Calculated properties

ScGeSe$_3$ (R$\bar{3}$) / r2SCAN / electron mass in the lightest direction: 0.68 mₑ / density-of-states mass of the electrons: 4.10 mₑ / electrons' distance to the next band at their edge: 0.83 eV / electrons' least distance to the next band, among the states near their edge: 0.73 eV / distance from the electrons' edge to the other spin's: 0.00 eV / hole mass in the lightest direction: 1.88 mₑ